Calculated properties

Calculations on the etch step (*O)2SiF2 + PF5(g) → (*O)SiF3 + *OPF4 (PF5 breaking the Si-O back bond; once the site has reacted with 1 HF) on α-cristobalite SiO2(101) at a single-silanol coverage of 4.9 groups/nm² (1.63 nm² supercell) with r2SCAN+rVV10 yield a Si-F distance at the transition state (a bond that the reaction forms) of 1.76 Å, a O-P distance at the transition state (a bond that the reaction forms) of 1.78 Å, a scissile F–P bond length in the transition structure of 1.90 Å and a scissile Si–O bond length in the transition structure of 2.07 Å.